Calculated properties

## tetragonal La1 Ru4 Sn2 in I4/mcm, #140, element: Sn
PET-MAD, harmonic, on a structure that the potential relaxed and DFT didn't results
1D u_rms (Sn, 298 K, ML potential): 0.094 Å

## tetragonal Cu4 Sn2 Sr1 in I4/mcm, #140, element: Sn
PET-MAD, harmonic, on a structure that the potential relaxed and DFT didn't results
1D u_rms (Sn, 298 K, ML potential): 0.093 Å

## orthorhombic As6 Re3 Sn1 in Fmm2, #42, element: Sn
a learned potential, harmonic, on a structure that the potential relaxed and DFT didn't results
1D u_rms (Sn, 298 K, ML potential): 0.063 Å